DFT results

- SnGe$_{4}$Si (Pm, No. 6), Si$_{\mathrm{Sn}}$[0] center (next to 4 Ge), 24-atom cell, from the pure elements: r2SCAN+rVV10 (remark: doubtful: it includes the strain energy of another functional's geometry) formation enthalpy -0.01 eV
- L12 YTl$_{3}$, V$_{\mathrm{Y}}$[0] center, 32-atom cell, Tl-rich: WC (remark: doubtful: it includes the strain energy of another functional's geometry) formation enthalpy 1.06 eV
- YCuSi (P6$_{3}$/mmc, No. 194), V$_{\mathrm{Cu}}$[0] center, 24-atom cell, from the pure elements: HSE06 (remark: doubtful: it includes the strain energy of another functional's geometry) formation enthalpy 1.34 eV
- Fischer's salt (K$_{3}$CoN$_{6}$O$_{12}$), O$_{\mathrm{i}}$[0] center, 44-atom cell, from the pure elements: r2SCAN formation enthalpy 0.22 eV
- Si$_{6}$C$_{5}$Ge (C222, No. 21), Si$_{\mathrm{Ge}}$[0] center, 48-atom cell, from the pure elements: SevenNet-0+D3(BJ) (machine-learned potential) formation enthalpy 0.34 eV
- In3P2As (Pmm2), neutral In-on-As antisite, 24-atom cell, from the pure elements: PET-OMat-S (machine-learned potential) formation enthalpy 2.09 eV
- LiBa4Ta3O12 (Im-3m), neutral H interstitial, 40-atom cell, from the pure elements: HSE06 (remark: doubtful: it includes the strain energy of another functional's geometry) formation enthalpy 1.70 eV
- Ti$_{2}$CuAl (P3m1, No. 156), V$_{\mathrm{Al}}$[0] center (next to 6 Al, 3 Cu and 3 Ti), 32-atom cell, from the pure elements: HSE06 (remark: doubtful: it includes the strain energy of another functional's geometry) formation enthalpy 2.28 eV
- MgPdCuO$_{4}$ (Imma, No. 74), Mg$_{\mathrm{Pd}}$[0] center, 28-atom cell, from the pure elements: LDA (remark: doubtful: it includes the strain energy of another functional's geometry) formation enthalpy -3.84 eV
- W$_{3}$MoSi$_{8}$ (P4/mmm, No. 123), V$_{\mathrm{W}}$[0] center (site 1 of 2), 48-atom cell, from the pure elements: rev-vdW-DF2 (remark: doubtful: it includes the strain energy of another functional's geometry) formation enthalpy 3.27 eV
- SrAg$_{2}$Te$_{2}$ (I4/mmm, No. 139), V$_{\mathrm{Te}}$[0] center, 25-atom cell, from the pure elements: r2SCAN+D3(BJ) (remark: doubtful: it includes the strain energy of another functional's geometry) formation enthalpy 2.14 eV
- PtSbAs (P2$_{1}$3, No. 198), Sb$_{\mathrm{As}}$[0] center, 48-atom cell, from the pure elements: PBEsol formation enthalpy 0.26 eV
- Mo4SSe5Te2 (P1), neutral Mo vacancy (site 2 of 4), 24-atom cell, from the pure elements: rVV10 (remark: doubtful: it relaxed to a cell whose proportions differ from the given one's by over 8%) formation enthalpy 3.19 eV
- CdHgC$_{4}$N$_{4}$S$_{4}$ (P1, No. 1), C$_{\mathrm{i}}$[0] center, 28-atom cell, from the pure elements: r2SCAN formation enthalpy 2.48 eV
- Ti$_{6}$CN$_{2}$O$_{3}$ (P$\bar{1}$, No. 2), V$_{\mathrm{N}}$[0] center, 36-atom cell, from the pure elements: PET-OMAD-S (machine-learned potential) formation enthalpy 3.52 eV
- TiAlTa$_{2}$C$_{4}$ (P2/m, No. 10), V$_{\mathrm{Ta}}$[0] center (site 2 of 2), 32-atom cell, from the pure elements: PBEsol formation enthalpy 7.34 eV